r²SCAN+rVV10 run on thallium indium disulfide-II finished: lowest optical phonon frequency = 46 cm⁻¹, highest zone-centre vibrational frequency including the LO shift = 289 cm⁻¹, frequency of Tl vibrating in phase with its periodic images = 47 cm⁻¹